DFT results

Crystal; Space group; Method; Formation energy [eV/atom]
A15 AuTa₃; Pm3̄n, No. 223; r²SCAN+rVV10; -0.07
F₆HfTl₂; P3̄m1, No. 164; r²SCAN; -3.17
CuGePS; Pca21; r²SCAN; -0.29
AgAlMg₂S₄; Pmn2₁, No. 31; r²SCAN+rVV10; -1.28
HfTi4N4; C2/m; r²SCAN; -1.76
Ba₂GeP₂; P2₁/c, No. 14; r²SCAN+rVV10; -1.07
AsBiIn₂S₆; P2₁, No. 4; r²SCAN+rVV10; -0.51
La3PbO; Pm-3m; r²SCAN+rVV10; -1.66
Cl₃TeZn₂; P2₁/c, No. 14; r²SCAN+D4; -1.14
GdInRh; P6̄2m, No. 189; r²SCAN; -0.79
AcCaHg₂; Fm3̄m, No. 225; r²SCAN; -0.62
MoIn15As16; Fmm2; r²SCAN+rVV10; -0.28
Be₂Se₃Zn; Cc, No. 9; r²SCAN+rVV10; -0.89
Gd2Co2GaC; Immm; r²SCAN; -0.37
IrZr₂; I4/mcm, No. 140; LDA; -0.67
F₃InSn; Cm, No. 8; r²SCAN+rVV10; -2.18
In₉Ir₄Nd₁₁; Cmmm, No. 65; r²SCAN; -0.73
Co₂CrTi₃; Cmmm, No. 65; r²SCAN; -0.22
Y35ScMo6O72; P1; r²SCAN; -3.56
La3AgSnSe7; P63; r²SCAN+rVV10; -1.64
Co₂InNi₂ScSn₂; P4̄m2, No. 115; r²SCAN; -0.16
Mg₃Pd₃Zn₂; Immm, No. 71; r²SCAN; -0.57
Li2MgSi; P-43m; r²SCAN; -0.27
PrAu2In; Fm-3m; GGA-PBEsol; -0.68